Calculated properties

Calculations on K2PaIr3O12 (space group No. 5) with r²SCAN yield a total DOS at the Fermi energy calculated with SOC of 0.32 per eV per atom.